DFT results

compound	case	method	remark	result
C(ad) layer on Sc/Si-terminated ScSi(010) (cell edges c < a < b)	1.16 nm² cell	optB88-vdW//rev-vdW-DF2	not checked against measurements; the surface itself rearranges	E_f per adsorbate at 12.0 nm⁻² (average, referenced to CH₄(g) and H₂(g)) 1.98 eV
the gas-phase reaction GeH3(NEt2) → GeH3(NHEt) + C2H4	-	ωB97M-V//PBE0-D3(BJ)	not checked against measurements	reaction enthalpy at 298 K 72.9 kJ mol⁻¹; Gibbs free energy of reaction at 298 K and 1 bar 23 kJ mol⁻¹; Gibbs free energy of reaction at 500 K and 1 bar -11 kJ mol⁻¹; Gibbs free energy of reaction at 700 K and 1 bar -45 kJ mol⁻¹